Simulation summary

optB88-vdW predicts that the point defect W(Nb) in Hf₃NbMo₂N₆ (space group R3) (1 in 4) has a DOS within ~0.4 eV of E_F of 0.275 states/eV per atom.

DFT-PBEsol predicts that the point defect Fe(Ta) in cubic Laves phase TaCr₂ (1 in 8) has a substitutional energy of 1.39 eV.